Calculated properties

| Crystal | Symmetry | Case | Theory | Result |
|---|---|---|---|---|
| Li2CaO2 | P-3m1 | (10-11) surface | r2SCAN meta-GGA | ionization energy 4.28 eV |
| Hf3Sb | I-4 | - | r²SCAN+rVV10 | elastic shear modulus 58 GPa; Young's modulus 151 GPa |